Calculated properties

Task: estimate the DFT-PBEsol result for Y2TaVO8 (I-4m2).
Answer: aggregate compressional wave velocity VP 6.096 km s⁻¹, S-wave velocity of the polycrystalline material 2.930 km s⁻¹ and Debye temperature from elastic constants 408.9 K

Q: What does DSH give for TeSe3O8 (Ama2)?
A: The theoretical Eg^dir is 6.075 eV.

Task: estimate the PBEsol+DMFT result for Pb2TiNbO6 (P4/mmm) (+1% biaxial strain in the (001) plane).
Answer: maximum long-time d-shell magnetic moment in the paramagnetic phase 0.171 Bohr magnetons, largest unscreened (instantaneous) d-shell local moment 1.458 Bohr magnetons and effective mass enhancement 1.235

Task: estimate the DFT-PBEsol result for La2PdPt (Amm2).
Answer: electrical resistivity at 300 K 19 micro-ohm cm